DFT results

Within r2SCAN+rVV10, HgAs₂ (space group C2/m) is found to have a states at Fermi level with spin-orbit coupling of 0.11 per eV per atom.

Y₂Ag₂Te₃Se (space group Cm) was studied in r2SCAN+rVV10, where its electrons per atom (filled shells, Ag 4d) equals 9.9, its band centre from the valence band top (filled shells, Ag 4d) equals -4.20 eV, its electrons per atom (filled shells, Y 4d) equals 1.9, its electrons per atom (filled shells, Te 5s) equals 1.7, its band centre from the valence band top (filled shells, Te 5s) equals -11.20 eV and its electrons per atom (filled shells, Te 5p) equals 4.7.